crystal, space group, case, theory, conduction-band DOS effective mass from HSE06 [m0]
monoclinic NbSeSCl₂, "C2/m, No. 12", carriers: electrons, "HSE06 with spin-orbit coupling where it matters, at 300 K", 2.41
tetragonal CuIn₂AsTe₂, "I4̄m2, No. 119", -, "HSE06 with spin-orbit coupling where it matters, at 300 K", 0.05